Simulation summary

Compound, Space group, Case, Method, Remark, Result
CoAl, Pm-3m, "uniaxial tension along [111] superimposed on a constant hydrostatic pressure of 8 GPa, other stress components relaxed, stress and strain relative to the hydrostatic state", r2SCAN meta-GGA, "run without spin, though a magnetic state lies lower at the highest stress", "transverse strain (along [1-10], at 1% tensile strain) -0.2 %; transverse strain (along [1-10], at 2.5% tensile strain) -0.5 %; transverse strain (along [1-10], at 5% tensile strain) -0.9 %; transverse strain (along [1-10], at 7.5% tensile strain) -1.4 %; transverse strain (along [1-10], at 10% tensile strain) -1.9 %; transverse strain (along [1-10], at 12.5% tensile strain) -2.4 %"
C54 TiSi2(001)/TiN(111) (N-terminated) coincidence interface with As at a substitutional Si site, -, "substituting on the most compressed Si site, one solute atom per 1.38 nm², matched at 7:19 surface cells, rotated by 4.2°, TiN strained by -3.1% and -3.6%, with a the shortest axis and c the longest", r2SCAN meta-GGA, "not checked against measurements; an idealized interface, with no sites tried inside the TiN", segregation energy from a substitutional site in bulk TiSi2 (negative if bound) 1.23 eV
H/Si0.5Ge0.5(100)-(2×1) at a coverage of one H on each dimer atom, -, "etch step (*Ge)(*Si)Ge(OH)2 + H2O(g) + H2O(g) → (*Ge)Ge(OH)3 + *SiH + H2O(g) (H2O breaking the Ge-Si back bond, with a second H2O as the proton's relay; once the site has reacted with 1 H2O), Ge with initial-state bonds to O at 1.79 and 1.80 Å, to Si at 2.40 Å and to Ge at 2.44 Å, 2.40 Å bond cleaving, in a 1.22 nm² cell", rev-vdW-DF2//r²SCAN+rVV10, r2SCAN+rVV10 missed its lab check on barriers; a lower path may exist; one random arrangement of the alloy, activation barrier (from the adsorbed state) 2.19 eV; transition-state energy (relative to the separated reactants) 1.19 eV; reverse barrier (from the adsorbed products) 1.38 eV
4H-SiC, P63mc, "Mo_i center, 4H polytype, charge +1, spin 1/2, about C3v symmetry, nucleus: Si with 4 C at 1.78 to 2.06 Å and 1 Mo at 2.19 Å, 2.19 Å from the atom with the most spin, mean of 3 alike", PBEsol on HSE06 geometries, -, net spin on the atom (in its Voronoi cell) 0.020 electrons
Ga2O3 in the amorphous phase, -, "Ga atom (bonded to 4 O; 3.07 Å from the defect) at an O vacancy (charge +2; the missing O was bonded to 3 Ga; nearest metals Ga at 1.6 Å, Ga at 2.1 Å, Ga at 2.2 Å, Ga at 3.1 Å and Ga at 3.3 Å)", HSE06 on r²SCAN geometries, "such values missed their lab check; a learned potential made the glass; includes a lasting rearrangement of the glass; the sign means little, as η is near 1", quadrupole coupling C_Q of ⁷¹Ga -15.0 MHz
diffusion of the pair of substitutional S and a vacancy on Si sites along the Σ5 (310)[001] symmetric tilt grain boundary in fluorite CoSi2, -, -, r2SCAN meta-GGA, not checked against measurements; a lower path may exist, "migration barrier (along [001]) 2.58 eV; migration barrier (along [1-30]) 3.25 eV; migration barrier in the easiest direction minus the bulk's 0.49 eV; migration barrier in the easiest direction minus the bulk's, plus the segregation energy -1.98 eV"
gaseous Ir(chd), -, "name: (1,3-cyclohexadiene)iridium", binary-encounter-Bethe (BEB) theory on G0W0 levels//ωB97X-D3(BJ), not checked against measurements, peak total electron-impact ionization cross section 24.5 Å²; electron energy at the peak of the ionization cross section 68 eV
phosphorus-doped ZnSe (F-43m) with a dopant concentration of 6.9×10²⁰ atoms/cm³ (3.12% of the selenium replaced), -, "periodically repeated neutral dopants, lattice constants fixed at the undoped r2SCAN values, no SOC", TASK on r²SCAN geometries, not checked against measurements, number of free holes per dopant 1
Cl-precovered Mo(321) (7.2 Cl per nm²) with adsorbed HCOO, -, 1.11 nm² surface supercell, RPBE//rev-vdW-DF2, the same calculation in rev-vdW-DF2 missed its lab check on clean surfaces, "formation energy (against H2O(g), CH4(g) and H2(g)) 1.93 eV; change in adsorption energy from the clean surface (positive if weaker) 1.65 eV"
the reaction AlCl3* → AlCl2* + Cl* on Al/Ni-terminated NiAl(110) precovered with 3.7 (Cp) per nm², -, 1.64 nm² cell, harmonic transition-state theory on RPBE//rev-vdW-DF2, "the saddle has no imaginary mode on a rigid slab; any barrier to entering the layer is left out; may be too fast, as any rise to the separated fragments isn't counted", "log10 of the reaction probability per collision from the gas (300 °C, if the layer doesn't block it) -19.2"
Pca2₁ HfO2 with 12.5% Ce on the cation sites, -, "Hf28Ce4O64 SQS supercell, one configuration, matched to the polar phase's (001) plane at 0% biaxial strain, own lowest-energy orientation", r²SCAN+rVV10, not checked against measurements, shortest edge of the pseudocubic cell 5.073 Å; middle edge of the pseudocubic cell 5.105 Å; longest edge of the pseudocubic cell 5.272 Å
zircon-type HfSiO4, -, "Ti_Hf-Si_Hf associate, lowest formation energy configuration for each q", DD-r²SCAN, not checked against measurements, "relaxation volume (charge 0) -15.1 Å³; slope of the formation energy with tensile biaxial strain in the (001) plane (charge 0) 507 meV/%; slope of the formation energy with tensile strain under uniaxial stress along [100] (charge 0, minimum over orientations) 207 meV/%; slope of the formation energy with tensile strain under uniaxial stress along [100] (charge 0, maximum over orientations) 274 meV/%"
alpha-Al2O3, R-3c, "Y_Al-Ga_Al associate, q = 0", r2SCAN meta-GGA, "such values missed their lab check, which had only other elements", initial-state Al 2p binding-energy shift from the perfect crystal (mean over 5 atoms 2.9 Å from the defect's centre) -0.05 eV
reaction of the OH⁻ anion with NbO(OH)2–ONbO(OH)2 (model compound for Nb2O5) that cleaves the Nb–O linkage in water, -, "hydrolytic pathway, 1 M etchant, 3 added explicit waters", ωB97M-V/C-PCM//B3LYP-D4, "this method missed its lab check; rough, as its top isn't a saddle; the metal has fewer neighbors than in many solids, so may react far more easily than its film; the metal may hold too few waters; ωB97M-V's barriers on metals are below measured ones; forms with a further bridge, which can be much lower, were left out", "Gibbs energy barrier at 25 °C (largest rise from the reactants or any minimum reached first) 26.5 kJ/mol; log10 of the Eyring rate per bond in s⁻¹ (25 °C, 1 mol/L of etchant) 8.2"
zinc blende BN, -, "S_i center, minimum-energy geometry along the jump path", r2SCAN meta-GGA, not checked against measurements, lowest principal value of the elastic dipole (positive if it expands the crystal) (charge 0) 35.1 eV; middle principal value of the elastic dipole (positive if it expands the crystal) (charge 0) 40.0 eV; highest principal value of the elastic dipole (positive if it expands the crystal) (charge 0) 71.7 eV
amorphous In-Ga-Zn-O (In:Ga:Zn = 1:2:1), -, "O atom (bonded to 1 In, 2 Ga and 1 Zn; 3.46 Å from the defect) at interstitial H (charge +1; as a hydroxyl; nearest metals In at 2.6 Å, Zn at 2.7 Å, In at 2.8 Å, Zn at 2.9 Å and In at 3.0 Å)", HSE06 on r²SCAN geometries, "such values missed their lab check; a learned potential made the glass; the sign means little, as η is near 1", quadrupole coupling C_Q of ¹⁷O 2.80 MHz
amorphous In-Zn oxide (In:Zn = 2:1), -, "In atom (neighbours O at 2.13, 2.15, 2.19 and 2.20 Å; H at 1.74 Å; nearest metal Zn at 3.15 Å; 1.74 Å from the defect) at an O vacancy holding two H (charge 0; as two H on metals; the missing O was bonded to 1 In and 2 Zn; nearest metals Zn at 2.0 Å, In at 2.1 Å, Zn at 2.3 Å, In at 3.4 Å and In at 3.4 Å)", HSE06 on r²SCAN geometries, "such values missed their lab check, which had only other elements; a learned potential made the glass", quadrupole coupling C_Q of ¹¹⁵In -273 MHz; field-gradient asymmetry η 0.38
gas-phase dissociation BPhCl2⁻ → BCl2 + Ph⁻, -, -, ωB97M-V//ωB97X-D3(BJ), not checked against measurements, dissociation energy at 0 K 4.77 eV
parallel bilayer of GaSe-type AlSe on GaSe with its upper layer shifted 7/12 of the cell's long diagonal from AbbA AbbA stacking, -, "sites lettered from the bottom, anions in capitals, strained to a common lattice, AbbA BccB is at 1/3", r²SCAN+rVV10, not checked against measurements, energy relative to AbbA BccB stacking 7.17 meV per unit cell; interlayer spacing between the facing atomic planes 3.402 Å; electrostatic potential step (vacuum above minus below) 35.9 mV
"Y,V co-doped antipolar orthorhombic Pbca HfO2 with 3.12% Y and 3.12% V on the cation sites", -, "zero stress, one Hf30YVO64 special quasirandom structure (SQS)", r2SCAN meta-GGA, not checked against measurements, shortest edge of the pseudocubic cell 5.005 Å; middle edge of the pseudocubic cell 5.066 Å; longest edge of the pseudocubic cell 5.228 Å
Al3Ti, I4/mmm, "suspended (112)-oriented film, 0.91 nm in thickness,, D0_22, 4 atomic layers thick, T = 300 K, transport along [11-1], projected onto atomic spheres", r2SCAN meta-GGA, "magnetic here, unlike the bulk, perhaps spuriously; functionals differ widely on its moments", "share of the ballistic conductance (layer 1 from the top, Al/Ti) 30.8 %; share of the ballistic conductance (layer 2 from the top, Al/Ti) 19.2 %"
amorphous In-Ga-O with In:Ga = 3:1, -, "O atom (bonded to 3 In; 2.57 Å from the defect) at an O vacancy holding two H (charge +2; as one H on metal and a hydroxyl; the missing O was bonded to 2 In and 2 Ga; nearest metals Ga at 1.8 Å, In at 2.4 Å, Ga at 2.4 Å, In at 2.4 Å and Ga at 3.4 Å)", r2SCAN meta-GGA, "not checked against measurements; a learned potential made the glass; without the cell's charged background, about 0.2 eV higher per unit of positive charge; with the core hole its sign may differ", initial-state O 1s binding-energy shift (relative to its element's mean in the defect-free film) 0.05 eV; initial-state O 1s binding-energy shift (relative to the same atom without the defect) 0.33 eV
free-standing (001) slab of polar orthorhombic (Pca21) ZrO2 with 6 cation layers, -, "polar c axis, 2 HCl adsorbed on each surface per 27 Å² cell, surfaces labeled by the as-cut polarization", r²SCAN on r²SCAN+rVV10 geometries, "not checked against measurements; the film left that phase as it relaxed, and what it became depends on the search; rough, as the bare film leaves this phase", "energy change from the bare film (per HCl taken up, negative if favorable) -1.351 eV"
SiO2 on Si0.75Ge0.25(001) biaxially strained to the Si lattice constant, -, Si atom (bonded to 3 O at 1.62 to 1.64 Å and 1 Si at 2.46 Å; 1.4 Å from the defect's centre; 3.1 Å into the amorphous SiO2 from the interface) at an O vacancy (charge 0; 1.8 Å into the amorphous SiO2 from the interface) in a stack, r²SCAN ΔSCF on HSE06 geometries, atoms' shifts narrowly missed their lab check; one small model of the interface; the alloy is an ordered stand-in; the frozen core made Si's shifts 12% too large in test molecules; includes this model's interface dipole, core-level Si 2p binding-energy shift (relative to the mean line inside the Si0.75Ge0.25 without the defect) 2.94 eV